Simulation summary

| crystal | symmetry | system | method | remark | result |
|---|---|---|---|---|---|
| monoclinic Au6Ag2In (001) | C2/m | 8.2 Å thick | r2SCAN+SOC | - | mean density of states in a window of roughly ±0.2 eV centred on EF 0.323 states/eV per atom |
| Hf3S2SeTe3 | R3 | - | r2SCAN+D3(BJ) | doubtful: the gap is so narrow that the bands may be crossed or inverted | calculated direct gap Eg,dir 0.874 eV |
| In3Se2S | P3m1 | As substituting for Se (site 1 of 4), 1 in 12 | DFT (LDA) | doubtful | total spin moment per cell 0.231 Bohr magnetons; maximum site-projected spin moment 0.065 Bohr magnetons |
| Zn2SnGeAs4 | I-4 | - | SevenNet-0 (machine-learned potential) | - | bulk modulus B 52 GPa |
| monoclinic AgFeO2 (001) | C2/c | 9.9 Å thick | DFT-PBEsol | - | surface energy per unit area 0.52 J/m^2 |
| tetragonal HfTiCoIn | P4mm | - | DFT-PBEsol | - | lowest optical-branch frequency at the BZ center (negative for an imaginary mode) 70.77 cm-1 |
| Fe2CoAl | F-43m | (110) surface, 4.0 Å film | optB88-vdW | - | WF 4.64 eV |
| orthorhombic NbRhAs2 (100) | Pnma | 8.5 Å thick | DFT-HSE06 | - | mean density of states in a window of roughly ±0.2 eV centred on EF 0.414 states/eV per atom |